r²SCAN+D4 run on monoclinic InGa3AlP5(010) (space group Cm), 3.9 Å thick film finished: surface energy = 0.81 J m⁻²
vdW-DF3-opt1 run on BaAsF (space group C2/m), (010) surface, 6.7 Å film (remark: doubtful: it includes the strain energy of another functional's geometry) finished: surface energy = 0.44 J m⁻²
DFT-PBEsol run on tetragonal VFeGa(110) (space group I4mm), 18.1 Å thick film finished: surface energy = 2.03 J m⁻²
DFT-PBEsol run on trigonal Au3Sb2(0001) (space group P-3m1), 8.2 Å thick film finished: surface energy = 1.07 J m⁻²
LAK run on cubic TlCl (thallium(I) chloride) (space group Fm-3m), (001) slab, 9.5 Å thick film (remark: doubtful: it includes the strain energy of another functional's geometry) finished: surface energy = 0.15 J m⁻²
DFT-r2SCAN run on orthorhombic In4PAs3(100) (space group Pmn21), 10.7 Å thick film finished: surface energy = 0.63 J m⁻²
DFT-HSE06 run on rhombohedral BaAu6Ge(11-20) (space group R-3m), 10.2 Å thick film (remark: doubtful: it includes the strain energy of another functional's geometry) finished: surface energy = 0.70 J m⁻²
r²SCAN+D3(BJ)-ATM+SOC run on Sr3Au4Cu2 (space group C2/m), (110) surface, 8.3 Å film finished: surface energy = 0.98 J m⁻²